Ba2C2I (C2/c) / DFT (PBEsol) / V/N 29.2 Å^3/atom
Ba2ZnAg3Sn4 (P-4m2) / PET-OMat-S (machine-learned potential) / V/N 27.3 Å^3/atom